First-principles data

When La₃MgAlTe₇ (space group P6₃) is calculated with r2SCAN+rVV10, the hole mass (in the ab plane) is 1.1 m_e and the hole mass (along c) is 0.54 m_e.
We ran r2SCAN+rVV10 shifted to the HSE06 gap on C₂₆H₁₆CuN₄O₄ (space group P1̄) and found that its onset of direct absorption at 1 per μm is 4.28 eV, its calculated onset above band gap is 0.92 eV, its onset of direct absorption at 10 per μm is 4.92 eV, its direct absorption at 589 nm is 0.00 per μm and its efficiency of an ideal solar cell 0.5 μm thick by direct absorption is 0.1 %.
We ran r2SCAN on Hf₆GaSn₂ (space group P6̄2m) and found that its bulk modulus is 125 GPa.
When HfZrInC (space group R3m) is calculated with r2SCAN, the permittivity at 633 nm (ε1) is 5.3 and the permittivity at 633 nm (ε2) is 16.
When Ra₂YCo₃O₇ (space group P2/m) is calculated with r2SCAN+U, the electrons per atom (filled shells, Y 4d) is 1.2, the band centre from the Fermi level (filled shells, Y 4d) is -3.88 eV, the electrons per atom (filled shells, Co 3d) is 7.1, the band centre from the Fermi level (filled shells, Co 3d) is -3.94 eV, the electrons per atom (filled shells, O 2p) is 5.2 and the band centre from the Fermi level (filled shells, O 2p) is -3.15 eV.
When BaSrPdCu (space group R3m) is calculated with r2SCAN+rVV10, the bulk modulus is 24 GPa.
We ran r2SCAN+rVV10 on BiPt₂Te₂ (space group P6₃/mmc) and found that its absorption of a small sphere in water (400 to 700 nm) is 16 μm²/μm³ and its absorption of a small sphere in water (700 to 1350 nm) is 4.9 μm²/μm³.
When Cs₂B₁₂H₁₂ (space group Fm3̄) is calculated with r2SCAN, the nearest neighbours (B–H) is 1.20 Å and the nearest neighbours (Cs–H) is 3.13 Å.